formula & space group & case & functional & remark & ¹⁷⁷Hf HFC principal value Aii (lowest in magnitude) [MHz] & intermediate-magnitude principal value of the ¹⁷⁷Hf hyperfine tensor [MHz] & principal component of A(¹⁷⁷Hf) with the largest absolute value [MHz] \\
\hline
zircon-type HfSiO4 & - & Ni-on-Hf substitution, charge -2, spin 1, about C2v symmetry, nucleus: Hf with 8 O at 2.06 to 2.31 Å, 3.43 Å from the atom with the most spin, mean of 2 alike & HSE06 hybrid DFT & hardly checked against measurements for such a metal; the isotropic part lacks core polarization & -0.92 & -1.13 & -1.28 \\
HfZrO4 & Pc & Ta on Hf's site next to Y on Hf's site, polar orthorhombic phase, Hf and Zr in alternate (001) planes, charge +1, spin 1/2, about C1 symmetry, nucleus: Hf with 7 O at 2.03 to 2.22 Å, 2.21 Å from the atom with the most spin & HSE06 hybrid DFT & a lower, rearranged state exists; the isotropic part lacks core polarization & -21.0 & -22.4 & -23.9 \\
ferroelectric orthorhombic HfO2 & - & complex formed by an Y-on-Hf substitution and a Ta-on-Hf substitution, charge +1, spin 1/2, about C1 symmetry, nucleus: Hf with 7 O at 2.05 to 2.21 Å, 2.15 Å from the atom with the most spin & HSE06 hybrid DFT & the electron may be partly the host's own; the isotropic part lacks core polarization & -19.4 & -20.8 & -22.1 \\
InGaZnO4 & P2/m & complex formed by a Li-on-Zn substitution and a Hf-on-In substitution, Ga and Zn ordered in rows, charge +1, spin 1/2, on the In site with 6 O at a mean 2.19 Å, about C1 symmetry, nucleus: Hf with 7 O at 2.05 to 2.36 Å, part of the defect, 4.34 Å from the atom with the most spin & HSE06 hybrid DFT & the isotropic part lacks core polarization & -0.34 & -0.71 & -0.72 \\